With optPBE-vdW, we obtain for cubic tin selenide (SnSe) (space group Pm-3m) (remark: doubtful) a ⟨vF⟩ of 6.071 10⁵ m/s.

Calculations on monoclinic NbTe6Ti2 (space group C2/m) with LDA yield an average DOS within approximately ±0.2 eV of the Fermi level of 0.671 states/eV per atom.

Calculations on Nb8In (space group I4/mmm) with PET-OMAD-S (machine-learned potential) yield a heat of formation of 0.03 eV atom⁻¹.

With PBEsol, we obtain for trigonal C2Ge3Hg (space group P3m1) a theoretical energy band gap of 0.00 eV.